{"formula": "tetragonal NaLiLa2Ti4O12", "sg": "I4/mmm, #139", "xc": "MACE-MPA-0 (machine-learned potential)", "atomic volume [Å³/atom]": 12}
{"formula": "rhombohedral SnSb2Te4", "sg": "R-3m, #166", "case": "two-dimensional (2D) nanosheet, layer count 1", "xc": "HSE03", "EA [eV]": 4.3}
{"formula": "(10-10)-oriented trigonal GaAl5N6 surface", "sg": "P31m, #157", "case": "4.7 Å slab", "xc": "PBE", "EA [eV]": 3.5}
{"formula": "defect chalcopyrite CdAl2Te4", "case": "gold atom occupying a cadmium lattice site, on 1 of 5 sublattice sites", "xc": "PBE", "remark": "doubtful", "total spin moment ms of the cell [μB]": 0.239, "max. atomic spin moment ms [μB]": 0.030}
{"formula": "YSc2InN4", "sg": "I-4m2", "case": "(100) surface, 6.9 Å film", "xc": "PBEsol", "⟨dNN⟩ [Å]": 2.216, "z_max − z_min of the slab's atomic positions [Å]": 4.711, "shortest interatomic distance [Å]": 2.153}
{"formula": "trigonal TiMoN2", "sg": "P-3m1, #164", "xc": "PET-OMAD-S (machine-learned potential)", "heat of formation [eV atom⁻¹]": -1.2}
{"formula": "(111)-oriented L12 LaPd3 surface", "case": "12.2 Å slab", "xc": "r2SCAN", "D(E) averaged from about 0.2 eV below to about 0.2 eV above EF [states/eV per atom]": 0.319}
{"formula": "zinc-blende SiGe", "sg": "F-43m", "case": "(110) surface, 9.8 Å film, hydrogen-capped", "xc": "HSE06@PBE", "EA [eV]": 3.2}
{"formula": "(11-20)-oriented rhombohedral ordered In0.5Al0.5Sb surface", "sg": "R3m, #160", "case": "6.8 Å slab", "xc": "PBEsol", "remark": "doubtful: the gap is so narrow that the bands may be crossed or inverted", "computed band-gap energy [eV]": 0.1}
{"formula": "MgIn2Sb", "sg": "Cm", "xc": "PBE+D3", "D(E) averaged from about 0.2 eV below to about 0.2 eV above EF [states/eV per atom]": 0.319, "Fermi-surface average of vF [10⁵ m/s]": 8.117}
{"formula": "cubic ordered SrSe0.25S0.75", "sg": "Pm-3m, #221", "xc": "PBE", "orientationally averaged effective hole mass (harmonic average) [m₀]": 0.497, "polycrystalline shear modulus in the Voigt-Reuss-Hill approximation [GPa]": 30.92, "Young's modulus (Voigt–Reuss–Hill average) [GPa]": 75.95, "highest zone-center phonon frequency of the computed cell [cm⁻¹]": 193.5, "mixing energy relative to SrS and SrSe in the Fm-3m structure [meV per atom]": 11.13, "Poisson's ratio νH in the Hill approximation": 0.228}
{"formula": "(100)-oriented tetragonal CsPbBr3 surface", "sg": "I4/mcm, #140", "case": "4.2 Å slab", "xc": "PBE", "surface formation energy [J m⁻²]": 0.2}
{"formula": "hexagonal ordered GaTe0.5S0.5", "sg": "P-6m2, #187", "case": "ε_biaxial = +1.5%, strain plane (0001) in the ordered-cell basis", "xc": "PBE+D3(BJ)", "a-axis lattice constant [Å]": 3.907, "cell length c [Å]": 15.83}
{"formula": "tetragonal TaSe4", "sg": "P4/mcc, #124", "xc": "PBEsol", "computed band-gap energy [eV]": 0.0}
{"formula": "(11-20)-oriented trigonal MgCd2SeTe2 surface", "sg": "P3m1, #156", "case": "6.8 Å slab", "xc": "HSE06@PBE", "computed smallest direct gap [eV]": 2.449}
{"formula": "AgCuI2", "sg": "P21/m", "case": "sheet, 1 layer", "xc": "PBE+D3", "remark": "doubtful: it includes the strain energy of another functional's geometry", "heat of formation [eV atom⁻¹]": -0.2}
{"formula": "(100)-oriented orthorhombic ordered Sn0.5Si0.5O2 surface", "sg": "Pmn2_1, #31", "case": "7.5 Å slab", "xc": "rigid-ion Morse (force field)", "surface formation energy [J m⁻²]": 1.9}
{"formula": "(100)-oriented monoclinic Pb3Cd2Te5 surface", "sg": "C2/m, #12", "case": "6.4 Å slab", "xc": "PBEsol", "EA [eV]": 4.6}
{"formula": "rhombohedral Mg2CdZnS4", "sg": "R-3m, #166", "xc": "HSE03", "computed maximum bandgap in the neighbourhood of the Fermi energy [eV]": 2.143, "computed HOMO-LUMO gap [eV]": 2.143}
{"formula": "CdInGaO4", "sg": "Imma", "case": "N substituting for O (next to 1 Cd, 1 Ga and 2 In), 1 in 16", "xc": "PBE", "substitution energy [eV]": 4.9}
{"formula": "rhombohedral Al4C3", "sg": "R-3m", "case": "As substituting for C (5-fold site), under +1.5% of biaxial strain in the (0001) plane, 1 in 12", "xc": "LDA", "computed maximum bandgap in the neighbourhood of the Fermi energy [eV]": 0.848, "computed HOMO-LUMO gap [eV]": 0.000, "expt.": "undoped Al4C3 (R-3m): band gap = 3.0 eV (approximate value)"}
{"formula": "trigonal ordered Cd0.25Zn0.75S", "sg": "P3m1, #156", "case": "neutral antisite cadmium on the sulfur sublattice (site 1 of 4), 32-site supercell", "xc": "PBE", "average outward relaxation of the first-neighbor shell around the defect [Å]": 0.221, "maximum displacement of a host atom from its unrelaxed position [Å]": 0.410}
{"formula": "monoclinic Sn2Ge3Se3Te2", "sg": "Cm, #8", "case": "neutral antisite tellurium on the tin sublattice (6-fold site), pure-element reservoirs, 30-atom supercell", "xc": "vdW-DF-cx", "remark": "doubtful: it includes the strain energy of another functional's geometry", "ΔEf [eV]": 1.8}
{"formula": "(010)-oriented monoclinic NbTe2 surface", "case": "7.3 Å slab", "xc": "PBEsol", "⟨dNN⟩ [Å]": 2.639, "z_max − z_min of the slab's atomic positions [Å]": 6.124, "shortest interatomic distance [Å]": 2.567}
{"formula": "monoclinic Al12Sb3PAs8", "sg": "Cm, #8", "xc": "PET-MAD-S 1.6 (machine-learned potential)", "atomic volume [Å³/atom]": 24}
{"formula": "(100)-oriented orthorhombic ordered Ga0.5Al0.5N surface", "sg": "Pmn2_1, #31", "case": "9.5 Å slab", "xc": "LDA", "ionization potential (IP) [eV]": 6.2}
{"formula": "MnZnOS", "sg": "P3m1", "xc": "PBE", "heat of formation [eV atom⁻¹]": -0.9}
{"formula": "(100)-oriented monoclinic ordered Sn0.25Si0.75 surface", "sg": "P2/m, #10", "case": "film thickness: 17.1 Å, termination: H", "xc": "PBEsol", "ionization potential (IP) [eV]": 4.3}
{"formula": "Mg4ZnO5", "sg": "Immm", "case": "(010) surface, 8.4 Å film", "xc": "r2SCAN", "surface formation energy [J m⁻²]": 1.0}
{"formula": "(0001)-oriented rhombohedral InGaO3 surface", "sg": "R-3, #148", "case": "14.1 Å slab", "xc": "PBE+D3", "remark": "doubtful: it includes the strain energy of another functional's geometry", "surface formation energy [J m⁻²]": 1.4}
{"formula": "orthorhombic TaNbO5", "sg": "Pmn2_1, #31", "case": "nitrogen atom occupying an oxygen lattice site (next to 2 Nb and 1 Ta), on 1 of 20 sublattice sites", "xc": "PBE", "a-axis lattice constant [Å]": 3.876, "lattice constant b [Å]": 3.938, "cell length c [Å]": 13.10, "average distance from the dopant site to its 3 nearest neighbors [Å]": 2.096, "lattice volume change on a per-atom basis [%]": 0.424}
{"formula": "rhombohedral ScGaIn2O6", "sg": "R3, #146", "xc": "PBEsol", "heat of formation [eV atom⁻¹]": -2.2}